Calculated properties

| Crystal | Symmetry | System | Theory | Remark | Result |
|---|---|---|---|---|---|
| attack of the F⁻ ion on Si(SiH$_3$)$_3$–Cl (a cluster mimicking halogen-etched silicon) with Si–Cl bond cleavage under aqueous conditions | - | with 2 extra explicit water molecules and 1 M etchant, via an associative route | ωB97M-V/C-PCM//B3LYP-D4 | this method missed its lab check; no saddle was found, so a constrained structure stands in for it; in ωB97M-V/SMD it lies below a neighboring minimum, so is no barrier from that side | ΔG$_{TS1}$ relative to the sum of the isolated reactants (Si–F bond making, T = 25 °C) 28.5 kJ mol⁻¹ |
| clean Si(001)-(2×1) | - | reaction H2S(g) → SH* + H* (dissociative adsorption) at neighbouring atoms of two dimers in one row (bare Si and bare Si), surface supercell of 2.36 nm² | r2SCAN+rVV10 | this method missed its lab check on barriers; no saddle was found; the barrier from the intact adsorbed state is unknown | E$_a$ (relative to the path's starting point) 0.00 eV |
| gas-phase reaction Ge(vinyl)4 → Ge(vinyl)3 + vinyl | - | - | a collision-limit estimate on CCSD(T)//PBE0-D3(BJ) | not checked against measurements | log10 of an upper bound on the high-pressure rate constant in s⁻¹ at 200 °C -20.3; log10 of an upper bound on the high-pressure rate constant in s⁻¹ at 300 °C -13.4; log10 of an upper bound on the high-pressure rate constant in s⁻¹ at 400 °C -8.5 |
| L12 TaRh$_3$ | - | monocrystalline with (111) top facet, current flow along [10$\bar{1}$], zero surface specularity | r2SCAN + a Boltzmann size-effect model | not checked against measurements; its bulk resistivity comes from a calculation that missed its lab check | electrical resistivity as a 5 nm thin film at 295 K 18.3 μΩ-cm; electrical resistivity as a 10 nm thin film at 295 K 13.6 μΩ-cm; electrical resistivity as a 20 nm thin film at 295 K 11.0 μΩ-cm |
| amorphous In-Ga-Zn oxide (In:Ga:Zn = 4:2:3) | - | O atom (bonded to 3 In and 1 Ga; to 3 In without the defect; 2.74 Å from the defect) at an O vacancy holding one H (charge -1; as H on metal; the missing O was bonded to 2 In and 1 Ga; nearest metals In at 1.9 Å, In at 2.1 Å, Ga at 2.9 Å, In at 3.1 Å and Ga at 3.2 Å) | LAK on r2SCAN geometries | such values missed their lab check; a learned potential made the glass; it may ionize in a larger cell; metals trap two of the electrons, and in HSE06 such forms are almost never as stable as charge +1; includes a lasting rearrangement of the glass; the sign means little, as η is near 1 | oxygen-17 quadrupolar coupling C_Q -1.51 MHz |
| first transition state in the aqueous cleavage of the Si-N bond of Si(NH2)2(OH)-NHSiH3 (a cluster model of silicon nitride) by HO2⁻ (keeping its O-O bond) | - | 3 further explicit waters, etchant at 1 mol/L, associative path; at this point: Si-O forms | ωB97M-V/SMD//B3LYP-D4 | - | Wiberg bond order between the central Si and the leaving N 0.72; IAO net charge q(Si) of the central atom 1.74 e; q$_{IAO}$(leaving N) -1.20 e; Wiberg index of the developing Si···O bond 0.16 |
| TiSi$_2$ | Fddd | unsupported 1.07-nm-thick nanosheet with (001) faces, made, cell axes a, b, c in order of increasing length, atomic layers: 5, adsorbate: ordered atomic O on the top side, areal density: 5.1 atoms/nm² | PBEsol on rescaled r2SCAN geometries | - | density of states at the Fermi energy per conductor atom 0.474 states/(eV atom) |
| O diffusion along the coincidence interface of Rh(111) with O-terminated α-quartz SiO2(0001) | - | 13:4 supercell match, relative rotation 13.9°, with the strain (-1.5% and -1.5%) applied to SiO$_2$ | PBEsol | the same calculation in r2SCAN missed its lab check; an idealized interface | segregation energy from the energetically most favorable site in bulk rhodium (negative if exothermic) -2.29 eV |
| neutral Cu atom interacting with a neutral Se atom in vacuum | - | lowest state found, E(AB) − E(A) − E(B) | scalar-relativistic ωB97M-V | not checked against measurements | two-body interaction energy at 1.2 Å separation 36.64 eV; two-body interaction energy at 1.3 Å separation 22.00 eV; two-body interaction energy at 1.4 Å separation 12.68 eV; two-body interaction energy at 1.5 Å separation 6.691 eV; two-body interaction energy at 1.6 Å separation 2.845 eV; two-body interaction energy at 1.8 Å separation -1.083 eV |
| single Ru adatom on W(110) with Pt in a quarter of its top layer | - | - | transition-state theory on r2SCAN+rVV10 | not checked against measurements; the added element's arrangement is assumed; the prefactor is assumed, and may be tenfold off | per-path rate constant for adatom exchange with a surface atom at 25 °C 1.2e-05 s⁻¹; per-path rate constant for adatom exchange with a surface atom at 100 °C 0.033 s⁻¹; per-path rate constant for adatom exchange with a surface atom at 250 °C 280 s⁻¹; per-path rate constant for adatom exchange with a surface atom at 400 °C 43000 s⁻¹ |
| the gas-phase ion-pair formation e⁻ + TiCp(OMe) → TiCp⁺ + OCH3⁻ + e⁻ | - | - | r2SCAN-D4//ωB97X-D3(BJ) | not checked against measurements | thermochemical onset at 0 K 9.06 eV |
| Si-N bond breaking in silicon nitride (modeled by the cluster Si(NHSiH$_3$)$_2$(OH)-NHSiH$_3$) by an aqueous etchant of HF plus H$_3$PO$_4$ | - | associative mechanism, 3 additional explicit waters, preformed etchant complex at 1 mol/L | PBE0-D3(BJ)/SMD//B3LYP-D4 | this method missed its lab check; another path, with a much lower barrier, may be taken instead; ωB97M-V's Si-N barriers are far below those from measured etch rates | effective activation Gibbs energy at 25 °C (maximum rise above the lowest preceding minimum, reactants and off-path minima included) 83.1 kJ mol⁻¹; log10 k (Eyring, per bond, k in s⁻¹, 25 °C, 1 M preassociated etchant) -1.8 |